Computed values

Q: What does r²SCAN+D3(BJ)-ATM give for a neutral Ca vacancy in ScCaS2 [R-3m] (28-atom simulation cell, with respect to the elemental phases)?
A: The E_form is 1.8 eV.

Q: What does r2SCAN give for a neutral Nb vacancy (site 2 of 3) in Nb5Ge [Cmmm] (germanium-rich, 24 atoms/cell)?
A: The E_form is 2.8 eV.

Q: What does r2SCAN give for a neutral N interstitial in Y5Rh2Pd [Fmmm] (32-atom cell, from the pure elements)?
A: The E_form is -2.9 eV.

Task: estimate the PET-MAD-S 1.6 (machine-learned potential) result for a neutral Ta vacancy (site 2 of 2) in TaPt [Pmma] (24-atom cell, Ta-rich).
Answer: E_form 2.2 eV

Q: What does PET-OMat-S (machine-learned potential) give for a neutral Rb vacancy (8-fold site) in PtRb3H5 [P4/mbm] (36-atom simulation cell, with respect to the elemental phases)?
A: The E_form is 1.5 eV.

Task: estimate the HSE06 result for a neutral native O interstitial in Zn2Rb2OS2 [C2/m] (28-atom simulation cell, with respect to the elemental phases).
Answer: E_form -0.5 eV

Task: estimate the HSE06 result for a neutral Sn vacancy in Sr3Au2Sn2 [C2/m] (28-atom cell, from the pure elements) (remark: doubtful: it includes the strain energy of another functional's geometry).
Answer: E_form 1.4 eV

Q: What does MS0 give for a neutral N vacancy (site 3 of 3) in In6N5As [Cm] (36-atom simulation cell, with respect to the elemental phases) (remark: doubtful: it includes the strain energy of another functional's geometry)?
A: The E_form is 0.7 eV.

Q: What does PBEsol give for neutral antisite In on the P sublattice (site 2 of 3) in ordered InP0.5Sb0.5 [Pm] (24-atom simulation cell, with respect to the elemental phases) (remark: doubtful)?
A: The E_form is 1.7 eV.

Q: What does MS-PBEl give for a neutral As-on-P antisite (next to 4 Al) in In2Al3P2As3 [Imm2] (30-atom cell, from the pure elements) (remark: doubtful: it includes the strain energy of another functional's geometry)?
A: The E_form is 0.2 eV.

Task: estimate the LDA result for neutral antisite As on the N sublattice in GaIn3N2As2 [Cmm2] (32-atom simulation cell, with respect to the elemental phases) (remark: doubtful: it includes the strain energy of another functional's geometry).
Answer: E_form -0.8 eV

Q: What does PET-MAD-S 1.6 (machine-learned potential) give for a neutral In vacancy in AlInPSb [Pmc21] (32-atom simulation cell, with respect to the elemental phases)?
A: The E_form is 2.2 eV.

Task: estimate the r2SCAN result for neutral antisite As on the Ga sublattice (next to 1 N) in Ga3B5N4As4 [Cm] (32-atom simulation cell, with respect to the elemental phases) (remark: doubtful).
Answer: E_form 0.9 eV

Q: What does LDA give for a neutral Ge vacancy in Ca2AlGeP [P21/m] (30-atom cell, from the pure elements) (remark: doubtful: it includes the strain energy of another functional's geometry)?
A: The E_form is 2.3 eV.

Q: What does MS1 give for a neutral Ti vacancy (next to 2 C and 1 N) in Ti8C3N2 [C2/m] (26-atom cell, from the pure elements) (remark: doubtful: it includes the strain energy of another functional's geometry)?
A: The E_form is 3.9 eV.

Task: estimate the MS-PBEl result for a neutral S vacancy (next to 1 Cd and 3 Zn) in Zn3Cd2S2Te3 [R3m] (30-atom simulation cell, with respect to the elemental phases) (remark: doubtful: it includes the strain energy of another functional's geometry).
Answer: E_form 2.2 eV

Task: estimate the PET-OMat-S (machine-learned potential) result for a neutral Mo vacancy in Al12Mo2TiTa [I4/mmm] (32-atom simulation cell, with respect to the elemental phases).
Answer: E_form 1.3 eV

Task: estimate the r2SCAN result for a neutral Li interstitial defect in VMgO2 [C2/m] (32-atom simulation cell, with respect to the elemental phases).
Answer: E_form 5.3 eV

Task: estimate the r²SCAN+rVV10 result for a neutral Ge vacancy (site 2 of 2) in Co7PdSi2Ge2 [Pm] (24-atom simulation cell, with respect to the elemental phases) (remark: doubtful: it includes the strain energy of another functional's geometry).
Answer: E_form 1.9 eV

Task: estimate the r²SCAN+rVV10 result for a neutral Ta-on-Sc antisite in ScTaO4 [P2/m] (24-atom cell, from the pure elements).
Answer: E_form 4.6 eV

Q: What does r2SCAN give for a neutral C vacancy (site 1 of 4) in ordered Ge0.75Si0.25C [Pm] (32-atom simulation cell, with respect to the elemental phases)?
A: The E_form is -0.9 eV.

Task: estimate the PBEsol result for a neutral native Ni interstitial in Ni2Hf2Si3 [P21/m] (28-atom simulation cell, with respect to the elemental phases).
Answer: E_form 1.6 eV

Task: estimate the LDA result for a neutral Al vacancy (10-fold site) in Al6CoGe2 [P31m] (27-atom simulation cell, with respect to the elemental phases) (remark: doubtful: it includes the strain energy of another functional's geometry).
Answer: E_form 1.4 eV

Q: What does PBEsol give for a neutral O vacancy in MnZnAsO [P4mm] (32-atom simulation cell, with respect to the elemental phases)?
A: The E_form is 3.3 eV.